Q: What does r2SCAN+rVV10 give for a 6-monolayer-thick WSe2 film stacked AbA/BcB/AbA/BcB/AbA/BcB from bottom to top (sites labeled bottom to top, uppercase for anions and lowercase for cations) (remark: not checked against measurements)?
A: The share of the valence band maximum on layer 6 from the bottom is 3 %, the conduction band minimum relative to the vacuum above (at 0.56 of the way from Γ to K) is -3.849 eV, the share of the conduction band minimum on layer 1 from the bottom is 6 %, the share of the conduction band minimum on layer 2 from the bottom is 15 %, the share of the conduction band minimum on layer 3 from the bottom is 30 % and the share of the conduction band minimum on layer 4 from the bottom is 24 %.

Q: What does transition-state theory on r2SCAN-D4//PBE0-D3(BJ) give for the gas-phase reaction Sc(OtBu)3 + H2O → Sc(OH)(OtBu)2 + tBuOH (remark: not checked against measurements; the saddle lies below the separated products; the reactants first form a complex; the barrier from the reactants' complex may be much higher)?
A: The log10 of the rate per molecule in s⁻¹ under 100 Pa of the co-reactant (200 °C) is 6.8 and the log10 of the rate per molecule in s⁻¹ under 100 Pa of the co-reactant (400 °C) is 6.7.

Q: What does r2SCAN give for the silicon-nitrogen pair (Si_Hf–N_i) in monoclinic hafnium(IV) oxide (charge-state-specific ground-state geometry) (remark: not checked against measurements)?
A: The transition level above valence band (+1/-1) is 1.82 eV, the pressure coefficient of the transition level's height above the valence band (+1/-1) is 15 meV/GPa and the pressure coefficient of the transition level's depth below the conduction band (+1/-1) is -10 meV/GPa.

Task: estimate the r2SCAN result for oxygen vacancy (V_O) close to the interface between amorphous HfO2 and amorphous SiO2 (a-HfO2 side, 0.3 Å from interface 1, local coordination 1 Hf + 1 Si) (remark: one site in one model; a lower structure may be missing; the same calculation in HSE06 missed its lab check).
Answer: effective correlation energy U (charge +1) -1.45 eV

Q: What does ωB97M-V//ωB97X-D3(BJ) give for the neutral loss of I from rearranged gaseous SiClBrI2⁺ yielding the fragment ion SiClBrI⁺ (remark: not checked against measurements)?
A: The dissociation energy at 0 K is 1.00 eV.

Task: estimate the r2SCAN on HSE06 geometries result for Pt on Ga's site in InGaZnO4 in P2/m (Ga and Zn ordered in rows, charge 0, spin 1/2, about Cs symmetry, nucleus: Zn with 4 O at 1.98 to 2.01 Å, 3.11 Å from the atom with the most spin, mean of 2 alike) (remark: the isotropic part lacks core polarization).
Answer: isotropic ⁶⁷Zn hyperfine coupling a -6.25 MHz and axial ⁶⁷Zn hyperfine coupling b (A∥ = a + 2b) -1.04 MHz

Task: estimate the r2SCAN result for interstitial C at the Al3Sc(111)/Ru(0001) coincidence interface (energetically preferred interstitial position, 0.87 nm² per solute atom, surface-cell ratio 3:13, rotation angle 16.1°, 2.7% and 2.7% strain applied to Ru) (remark: not checked against measurements; an idealized interface, with no sites tried inside the Ru).
Answer: segregation energy from an interstitial site in bulk Al3Sc (negative if bound) -0.53 eV

Task: estimate the RPBE//rev-vdW-DF2 result for the reaction Al(hfac)(CH3)2* → Al(CH3)2* + hfac* on Ru(0001) (hfac: hexafluoroacetylacetonate) (remark: only an estimate, as no saddle converged; further bonds break past the saddle; the reactant is unbound in this method, so this means little).
Answer: activation barrier from the adsorbed reactant 0.85 eV

Task: estimate the RPBE//rev-vdW-DF2 result for the reaction CC(O)CO* → CCO* + CO* on Mo(111) (remark: not checked against measurements).
Answer: reaction energy (each species adsorbed separately) -0.91 eV

Q: What does scalar-relativistic MP2 give for an isolated neutral Te–Os atom pair (lowest state identified, spin-unrestricted SCF) (remark: unlike r2SCAN's)?
A: The net number of unpaired spins (1.8 Å apart) is 0.00 and the net number of unpaired spins (2 Å apart) is 4.

Q: What does HSE06-D3//r2SCAN+rVV10 give for atomic O adsorbed on α-cristobalite SiO2(101) with 4.9 Si-CH3 per nm² (adsorbate surface density 0.61 × 10¹⁸ m⁻²) (remark: not checked against measurements; at best metastable, as a reacted form is lower in r2SCAN+rVV10)?
A: The adsorption energy (negative if bound) is -0.08 eV and the adsorption energy (against half a free O2 molecule) is 2.64 eV.

Task: estimate the r2SCAN result for an O atom (bonded to 3 In and 1 Zn; 3.17 Å from the defect) at an O vacancy holding one H (charge -1; as H on metal; the missing O was bonded to 3 In and 1 Ga; nearest metals Ga at 1.7 Å, In at 2.4 Å, In at 2.6 Å, In at 2.9 Å and In at 3.4 Å) in amorphous indium gallium zinc oxide with an atomic ratio of In:Ga:Zn = 3:1:1 (remark: such values missed their lab check; a learned potential made the glass; it may ionize in a larger cell; metals trap two of the electrons, and in HSE06 such forms are almost never as stable as charge +1; includes a lasting rearrangement of the glass).
Answer: quadrupole coupling C_Q of ¹⁷O 1.43 MHz and field-gradient asymmetry η 0.39